At the DFT-HSE06 level, the (001) surface of AuAg in Pmma (15.0 Å film) shows a calculated E<sub>g</sub> of 0.00 eV.

According to optB86b-vdW, Y<sub>2</sub>Pd<sub>6</sub>Sb<sub>3</sub> in P-62m (remark: doubtful: it includes the strain energy of another functional's geometry) has an enthalpy of formation of -0.64 eV/atom.

According to DFT-PBEsol, the (001) Y<sub>6</sub>CoBr<sub>10</sub> surface in P-1 (slab thickness = 8.4 Å) has a CBM depth below vacuum of 3.88 eV.

At the HISS level, the (010) HgZn<sub>2</sub>SSe<sub>2</sub> surface in Cm (slab thickness = 6.0 Å) shows an ionization potential of 6.54 eV.

According to DFT-r2SCAN, the (010) YAgSi surface in Pnma (slab thickness = 8.3 Å) has a ⟨d<sub>NN</sub>⟩ of 2.664 Å, a film thickness measured between the outermost atomic centers of 6.733 Å and a minimum distance between any two atoms of 2.504 Å.

At the DFT-HSE06 level, the (100) La<sub>2</sub>Rh<sub>2</sub>Au surface in P4/mbm (slab thickness = 7.4 Å) shows a density of states N(E) averaged over approximately E<sub>F</sub> ± 0.2 eV of 0.521 states/eV per atom.

According to DFT-PBEsol, In<sub>2</sub>SnBi<sub>2</sub> in C2/m (remark: doubtful) has an enthalpy of formation of 0.01 eV/atom.

According to DFT (LDA), the (010) Hf<sub>3</sub>Rh<sub>2</sub>CuGaAl<sub>2</sub> surface in Amm2 (slab thickness = 18.5 Å) (remark: doubtful) has a density of states N(E) averaged over approximately E<sub>F</sub> ± 0.2 eV of 0.487 states/eV per atom.

According to DFT (LDA), substitutional Sn on the Al site in Cu<sub>2</sub>GaAlTe<sub>4</sub> in I-4 (site fraction 1/4) (remark: doubtful: it includes the strain energy of another functional's geometry) has a substitution energy of 1.39 eV.

At the DFT (LDA) level, Cl substituting for Br in Ca3Cu2O4Br2 in I4/mmm (10% Cl) shows a density of states N(E) averaged over approximately E<sub>F</sub> ± 0.4 eV of 0.145 states/eV per atom.

According to DFT-r2SCAN, the (110) La<sub>5</sub>PtZn<sub>4</sub> surface in P4/mmm (slab thickness = 7.8 Å) (remark: doubtful: the cells may differ in a second way, such as a distortion that only some of them made, so their differences needn't come from the stated change) has an E<sub>surf</sub> of 0.85 J/m².

According to MACE-MPA-0 (machine-learned potential), substitutional vanadium on the Ti site in HfTiSe<sub>4</sub> in P2/m (site fraction 1/4) (remark: doubtful: it includes the strain energy of another functional's geometry) has a substitution energy of 1.51 eV.

At the DFT-PBEsol level, the (001) NbRu<sub>6</sub>Al<sub>5</sub> surface in Immm (slab thickness = 6.4 Å) shows a density of states N(E) averaged over approximately E<sub>F</sub> ± 0.2 eV of 0.856 states/eV per atom.

At the rev-vdW-DF2 level, Co at a substitutional site (site 1 of 2) in hexagonal graphite (carbon) (doped with 2.08% cobalt) shows a unit-cell parameter a of 2.490 Å, a unit cell dimension c of 6.649 Å, a mean dopant-site bond length (CN = 3) of 1.674 Å and a volume change per atom of 2.494 %.

According to r²SCAN+rVV10, Ga substituting for Si in Ag2SiS3 in Cmc21 (1 in 6) has a calculated largest gap near E<sub>F</sub> of 1.569 eV and a calculated HOMO-LUMO energy gap ΔE<sub>HL</sub> of 0.000 eV.

According to r²SCAN+D3(BJ), GeSi5C6 in Cm has a density of states N(E) averaged over approximately E<sub>F</sub> ± 0.4 eV of 0.072 states/eV per atom.